When PdPtGeSi (Pm) is calculated with GGA-PBEsol (remark: doubtful: it includes the strain energy of another functional's geometry), the energy of mixing from Pt2GeSi and Pd2GeSi in the Pmc21 structure is -10.62 meV/atom.